Simulation summary

Compound & Space group & System & Theory & Remark & Result \\
\hline
hexagonal Co3Rh3W2 & P-6m2 & neutral Rh monovacancy, simulation box of 24 atoms & PBEsol & - & average nearest-neighbor outward relaxation at the defect site -0.045 Å; maximum host-atom displacement 0.100 Å \\
PtNi6AgAl8 & Cmmm & neutral Ag-on-Ni antisite (site 3 of 3), 32-atom cell & AM05 & - & density of states N(E) averaged over approximately EF ± 0.4 eV 0.345 states/eV per atom \\
monoclinic SnVHf2Se8 & P2/m & freestanding sheet, thickness 1 layer & r2SCAN+D3(BJ) & not the ground state; doubtful & total magnetic moment per atom 0.09 μ_B/atom \\
cubic ZnAu2Hf & Fm-3m & - & PBEsol & - & average volume per atom 17.1 Å3/atom \\
tetragonal RbClF & I4/mmm & - & vdW-DF-cx & - & elastic stiffness c33 71.89 GPa; elastic stiffness c44 5.37 GPa; Poisson's ratio (Hill) 0.305; longitudinal sound speed in the polycrystalline material 3.562 km/s; polycrystalline transverse sound velocity 1.888 km/s; elastic-constant Debye temperature TD 216.0 K \\
rhombohedral MoBaF6 & R-3 & - & MACE-MPA-0 (machine-learned potential) & without LO-TO splitting & highest phonon wavenumber at q = 0 (without LO–TO splitting) 572 1/cm \\
RuPt4NiSi4 & Pm & - & r2SCAN & - & cell length a 3.191 Å; cell length b 7.343 Å; c lattice constant 6.296 Å; mass density 12.24 g/cm³; ⟨dNN⟩ 2.436 Å; average distance d_avg from Ru to the 9 nearest atoms 2.594 Å \\
monoclinic K3BP2 & C2/c & neutral P monovacancy, simulation box of 24 atoms & r2SCAN & - & total spin magnetic moment of the cell 1 μ_B; highest spin magnetic moment among all atomic sites 0.151 μ_B \\